First-principles data

formula  symmetry  system  method  remark  result
4H-silicon carbide  -  O incorporated on the C sublattice paired with C on the Si site (O_C–C_Si), 4H polytype, charge +1, spin 1/2, on the hexagonal site of C and the quasi-cubic site of Si, about Cs symmetry, nucleus: Si with 4 C at 1.87 to 1.91 Å, 2.67 Å from the atom with the most spin, mean of 2 alike  HSE06  -  net spin on the atom (in its Voronoi cell) 0.038 electrons; net s spin on the atom (in its PAW sphere) 0.007 electrons; net p spin on the atom (in its PAW sphere) 0.011 electrons; net d spin on the atom (in its PAW sphere) 0.006 electrons
monoclinic hafnia  -  Ta incorporated on the Hf sublattice paired with Sr incorporated on the Hf sublattice (Ta_Hf–Sr_Hf), charge 0, spin 1/2, about C1 symmetry, nucleus: Ta with 7 O at 1.86 to 2.23 Å, part of the defect, 3.87 Å from the atom with the most spin  r²SCAN on HSE06 geometries  -  net spin on the atom (in its Voronoi cell) 0.000 electrons
rutile tin dioxide  P42/mnm  Zn incorporated on the Sn sublattice paired with Zn incorporated on the Sn sublattice (Zn_Sn–Zn_Sn), charge -3, spin 1/2, about Cs symmetry, nucleus: Sn with 6 O at 2.05 to 2.07 Å, 4.81 Å from the atom with the most spin, mean of 2 alike  PBEsol on HSE06 geometries  a mean over unlike nuclei or directions; another electronic state than HSE06's  net spin on the atom (in its Voronoi cell) 0.000 electrons
zincblende gallium phosphide  -  vacancy on the P sublattice paired with Mg incorporated on the Ga sublattice (V_P–Mg_Ga), charge +1, spin 1/2, about C3v symmetry, nucleus: P with 4 Ga at 2.36 Å, 5.77 Å from the atom with the most spin, mean of 6 alike  HSE06  this charge is never the stable one  net spin on the atom (in its Voronoi cell) 0.004 electrons; net s spin on the atom (in its PAW sphere) 0.001 electrons; net p spin on the atom (in its PAW sphere) 0.002 electrons
hexagonal La2O3  P-3m1  Y on La's site, charge +1, spin 1/2, about C1 symmetry, nucleus: La with 7 O at 2.32 to 2.80 Å, 2.8 Å from the atom with the most spin  HSE06  -  net spin on the atom (in its Voronoi cell) -0.004 electrons; net d spin on the atom (in its PAW sphere) -0.002 electrons
baddeleyite (zirconium dioxide)  -  Y incorporated on the Zr sublattice paired with Cl incorporated on the O sublattice (Y_Zr–Cl_O), charge +1, spin 1/2, on the O site with 3 Zr at a mean 2.09 Å, about C1 symmetry, nucleus: Cl with 2 O at 2.37 to 2.70 Å, 3 Zr at 2.47 to 3.03 Å and 1 Y at 2.74 Å, part of the defect, 2.37 Å from the atom with the most spin  r²SCAN on HSE06 geometries  this charge is never the stable one  net spin on the atom (in its Voronoi cell) 0.147 electrons
HfSiO4  I41/amd  P on Si's site next to P on Si's site, charge +1, spin 1/2, about C1 symmetry, nucleus: Si with 4 O at 1.62 to 1.63 Å, 5.51 Å from the atom with the most spin  r²SCAN on HSE06 geometries  this charge is never the stable one  net spin on the atom (in its Voronoi cell) 0.001 electrons
wurtzite aluminum nitride  -  N interstitial paired with Si incorporated on the Al sublattice (N_i–Si_Al), charge +1, spin 1/2, about Cs symmetry, nucleus: Al with 4 N at 1.87 to 1.89 Å, 4.21 Å from the atom with the most spin, mean of 2 alike  DD-PBE0 on HSE06 geometries  -  net spin on the atom (in its Voronoi cell) 0.002 electrons
germanium-I  -  substitutional N dopant paired with a substitutional In dopant (N_Ge–In_Ge), at the measured lattice, charge -1, spin 1/2, about C3v symmetry, nucleus: Ge with 1 N at 2.06 Å and 3 Ge at 2.49 to 2.51 Å, with the most spin, mean of 3 alike  DD-PBE0 on HSE06 geometries  the cell is far too small for this state; sensitive to the k-mesh  net spin on the atom (in its Voronoi cell) 0.061 electrons
ordered Hf0.5Zr0.5O2  Pc  Sr incorporated on the Hf sublattice paired with C incorporated on the O sublattice (Sr_Hf–C_O), polar orthorhombic phase, Hf and Zr in alternate (001) planes, charge -1, spin 1/2, on the O site with 2 Hf and 1 Zr at a mean 2.11 Å, about C1 symmetry, nucleus: Hf with 7 O at 1.99 to 2.60 Å and 1 C at 2.17 Å, 2.17 Å from the atom with the most spin  DD-PBE0 on HSE06 geometries  -  net spin on the atom (in its Voronoi cell) 0.018 electrons
diamond cubic silicon  -  interstitial Li paired with a substitutional Au dopant (Li_i–Au_Si), charge +1, spin 3/2, about C3v symmetry, nucleus: Si with 3 Si at 2.34 Å and 1 Au at 2.42 Å, 2.42 Å from the atom with the most spin  HSE06  the ground state is unsure  net spin on the atom (in its Voronoi cell) 0.276 electrons; net s spin on the atom (in its PAW sphere) 0.006 electrons; net p spin on the atom (in its PAW sphere) 0.104 electrons; net d spin on the atom (in its PAW sphere) 0.008 electrons
diamond (C)  -  Mn on a lattice site, charge 0, spin 1/2, about D2d symmetry, nucleus: Mn with 12 C at 1.76 to 2.57 Å, part of the defect and with the most spin  r²SCAN on HSE06 geometries  -  net spin on the atom (in its Voronoi cell) 1.014 electrons